Simulation summary

* oxygen interstitial defect in amorphous In-Ga-Zn oxide of metal composition In:Ga:Zn = 4:1:1, at a site where it rests at charge 0 as a peroxide ion, with O bonded to Ga at 1.89 Å, In at 2.26 Å, and O bonded to Zn at 1.98 Å, In at 2.21 Å, Ga at 2.21 Å: r²SCAN (remark: a learned potential made the glass; not checked against measurements, and a related check on crystals missed; a single hole may be bound too weakly; one site in one model; includes a lasting rearrangement of the glass) E$_{c}$ − ε(−1/0) 1.14 eV, E$_{c}$ − ε(−2/−1) 0.63 eV, ε(−1/0) − E$_{v}$ 0.20 eV, ε(−2/−1) − E$_{v}$ 0.71 eV
* gas-phase dissociation GaHMe2⁺ → GaHMe⁺ + CH3: ωB97M-V//ωB97X-D3(BJ) (remark: not checked against measurements) energy of dissociation at 0 K 0.70 eV
* methyl-functionalized amorphous SiO$_{2}$ (model of SiOCH) with 2.8 Si-CH$_{3}$/nm² and 1.4 OH/nm², reaction OH* + EtOH → OEt* + H2O (EtOH = ethanol), 1.45 nm² periodic slab, gas held at 10 Pa: transition-state theory on r2SCAN+rVV10 (remark: this method missed its lab check on sticking probabilities; one patch of a glass that a learned potential made; the slab may have a lower form; with estimated vibrations) Arrhenius activation energy E$_{a}$ with the adsorbed state as initial state, T = 250 °C 1.16 eV, log10 A (s⁻¹), reaction from the adsorbed state, 250 °C 11.6, log10 of the first-order rate constant for reaction of the adsorbed species, in s⁻¹, at 250 °C 0.5, log10 of the back-reaction rate constant in s⁻¹ at 250 °C 3.9, log10 of the reaction probability per impingement at T = 250 °C -9.7
* the gas-phase dissociative electron attachment e⁻ + La(iPr-fmd) → La⁻ + iPr-fmd, iPr-fmd: N,N'-diisopropylformamidinato: r2SCAN-D4//ωB97X-D3(BJ) (remark: not checked against measurements; a ground state's spin is unsure; an atom's spin-orbit lowering may be too small) thermochemical threshold at 0 K 3.52 eV
* gas-phase dissociative electron attachment e⁻ + MoO2EtCl → Mo(O)EtCl⁻ (rearranged) + O: PBE0-D3(BJ)//ωB97X-D3(BJ) (remark: not checked against measurements) thermochemical threshold at 0 K 3.91 eV
* amorphous InGaZnO4 (cooled at 270 K/ps), In atom (bonded to 5 O at 2.08 to 2.21 Å), defect-free, quenched sample 1: HSE06 on r2SCAN geometries (remark: such values missed their lab check, which had only other elements; a learned potential made the glass) QCC C_Q for In-115 196 MHz
* an O vacancy with added H near the interface of amorphous Al2O3 on amorphous InGaZn4O7, 0.2 Å into the amorphous InGaZn4O7 from interface 2: TASK (remark: one site in one model; shallow levels aren't counted; the passivant doesn't stay bonded at the defect; includes a wider rearrangement of the stack) equilibrium charge state for E$_{F}$ = E$_{VBM}$ of a-InGaZn$_{4}$O$_{7}$ 3 e, stable charge state at the CBM of amorphous InGaZn$_{4}$O$_{7}$ 1 e
* CH3CHNCH3 adsorbed on Al/Ni-terminated NiAl(110): rev-vdW-DF2 (remark: this method missed its lab check on binding energies) ΔG$_{ads}$ (harmonic approximation, 200 °C, 10 Pa) 0.25 eV, ΔG$_{ads}$ (harmonic approximation, 300 °C, 10 Pa) 0.48 eV, ΔG$_{ads}$ (harmonic approximation, 400 °C, 10 Pa) 0.72 eV
* anatase titanium dioxide [I4$_{1}$/amd, #141], Pd at an interstitial site: r2SCAN with HSE06 band edges (remark: a lower state may be missing; an unsure finite-size correction; such peaks were too low in GaN) emission peak energy for radiative electron capture in charge state +4 0.81 eV
* scandium trialuminide [Pm$\bar{3}$m, #221], freestanding 0.61-nm-thick (100)-oriented thin film, 3 atomic planes, both outermost planes Al, [010] transport at 300 K: r²SCAN (remark: not checked against measurements) ballistic conductance per unit width for a Fermi level shift of -0.2 eV 8.18 G₀/nm, ballistic conductance per unit width for a Fermi level shift of -0.1 eV 6.93 G₀/nm, ballistic conductance per unit width for a Fermi level shift of +0.1 eV 4.29 G₀/nm, ballistic conductance per unit width for a Fermi level shift of +0.2 eV 3.99 G₀/nm
* pristine Pt(111) surface, reaction RuCp2 → C10H9Ru* + H* (dissociative adsorption), 1.07 nm² supercell: r2SCAN+rVV10 (remark: its electronic state is in doubt; the saddle covers only a later part of the step) ZPE correction to E$_{a}$ (initial state of the path as reference) -0.06 eV, ΔE$_{ZPE}$ of the TS with respect to the separated reactants -0.22 eV
* bare Ru(0001) versus amorphous Ta2O5 with 4.7 OH per nm², initial uptake of bis(ethylcyclopentadienyl)ruthenium after the inhibitor butylphosphonic acid (100 Pa; a full layer wherever it stays), precursor at 10 Pa: transition-state theory on optB88-vdW//r2SCAN+rVV10 (no better than guessing on published processes) (remark: r2SCAN+rVV10 missed its lab check on sticking probabilities; first steps on ideal surfaces, not a film's selectivity; one patch of a glass that a learned potential made; the slab has a lower form; this approach missed its lab check on selectivity; uptake on Ru(0001) may be too low; uptake on Ta2O5 may be too low) log10 of the Ru(0001)/Ta$_{2}$O$_{5}$ uptake rate ratio at 150 °C -15.8, log10 of the Ru(0001)/Ta$_{2}$O$_{5}$ uptake rate ratio at 250 °C -12.6
* pair of neutral B and Ge atoms in vacuum, lowest of the calculated electronic states: scalar-relativistic r2SCAN highest occupied molecular orbital energy at a separation of 0.1 Å -2.20 eV, highest occupied molecular orbital energy at a separation of 0.125 Å -2.11 eV, highest occupied molecular orbital energy at a separation of 0.15 Å -2.56 eV, highest occupied molecular orbital energy at a separation of 0.2 Å -2.89 eV, highest occupied molecular orbital energy at a separation of 0.25 Å -2.82 eV, highest occupied molecular orbital energy at a separation of 0.3 Å -2.75 eV
* gaseous IrHCl3⁻, singlet, anion of: trichlorohydridoiridium: ωB97X-D3(BJ) r(Ir-H) 1.523 Å, shortest distance from the central iridium atom to a ligand chlorine atom 2.238 Å, longest Ir–Cl distance from the central atom to a ligand 2.322 Å, θ$_{min}$(Cl–Ir–Cl) 96 deg, largest Cl–Ir–Cl bond angle 166 deg, Cl-Ir-H bond angle (min.) 93 deg
* zinc-blende gallium antimonide [F$\bar{4}$3m, #216], Zr substitutional on Ga: HSE06 (remark: an unsure finite-size correction; spin-orbit coupling matters here, and is left out; less sure for a partly filled d or f shell; this method missed its lab check) ε(0/+1) − E$_{v}$ 0.35 eV, E$_{c}$ − ε(0/+1) 0.53 eV, ε(−1/0) − E$_{v}$ 0.71 eV, E$_{c}$ − ε(−1/0) 0.17 eV
* CH$_{2}$NH* → CH$_{2}$N* + H* step on an Al$_{3}$Ti(110) slab: non-spin-polarized r2SCAN+rVV10//rev-vdW-DF2 in VASP (remark: the same calculation in rev-vdW-DF2 missed its lab check; these minima needn't be the lowest) forward reaction barrier relative to the local minimum directly before the TS 0.796 eV, reverse E$_{a}$ from the product-side minimum next to the TS 0.679 eV